Calculations on the (111) surface of Rb2PoBr6 (space group Fm-3m) (18.7 Å film) with DFT-r2SCAN yield a surface energy of 0.06 J/m².

With PET-MAD-S 1.6 (machine-learned potential), we obtain for a (110) slab of Cs2KIrH6 (space group Fm-3m) (9.3 Å thick film) a surface energy of 0.36 J/m².

With PET-OMat-S (machine-learned potential), we obtain for a (110) slab of ZrNiBi (space group F-43m) (4.4 Å thick film) a surface energy of 0.88 J/m².

With DFT-HSE06, we obtain for the (110) surface of WIr2In (space group P4/mmm) (8.1 Å film) (remark: doubtful: it includes the strain energy of another functional's geometry) a surface energy of 2.42 J/m².

With EAM (force field), we obtain for a (11-20) slab of Fe2Co2Ni (space group R3m) (3.7 Å thick film) a surface energy of 2.05 J/m².

With DFT-r2SCAN, we obtain for a (001) slab of VPd2NiGe2 (space group P-4m2) (13.3 Å thick film) (remark: doubtful: it includes the strain energy of another functional's geometry) a surface energy of 0.87 J/m².

Calculations on a (100) slab of Cd4FeOSe4 (space group I-4) (4.5 Å thick film) with r2SCAN+rVV10 (remark: doubtful: it includes the strain energy of another functional's geometry) yield a surface energy of 0.68 J/m².

Calculations on a (010) slab of MgPd3P (space group P2_1/m) (3.9 Å thick film) with HSE12s (remark: doubtful: it includes the strain energy of another functional's geometry) yield a surface energy of 0.93 J/m².